First-principles data

Compound & Symmetry & System & Theory & Remark & E$_{form}$ [eV per atom] & observed \\
\hline
BaAg2SnSe4 & P2 & - & GGA-PBEsol & - & -0.6 & - \\
Rb$_2$ZnGeSe$_4$ & P4/nbm, no. 125 & - & PBEsol+D3(BJ) & doubtful: it includes the strain energy of another functional's geometry & -0.8 & - \\
TaMo$_6$Cr & C2/m, no. 12 & C2/m order & MACE-MPA-0 (machine-learned potential) & - & 0.0 & - \\
W$_2$B$_3$ & Cmcm, no. 63 & - & HSE & - & -0.2 & - \\
GdNiGe & P6$_3$/mmc, no. 194 & - & PET-OMat-S (machine-learned potential) & doubtful: it relaxed to a cell whose proportions differ from the given one's by over 8% & -0.7 & - \\
NbS2 & R-3m & - & r²SCAN+SOC & doubtful: it includes the strain energy of another functional's geometry & -1.2 & NbS2 (phase not stated): formation enthalpy = -356 kJ/mol (298.15 K) \\
TiRh6Au2 & Immm & - & GGA-PBEsol & - & -0.2 & - \\
Ca$_2$RuAg$_3$O$_6$ & C2/m, no. 12 & - & MACE-MPA-0 (machine-learned potential) & - & -1.5 & - \\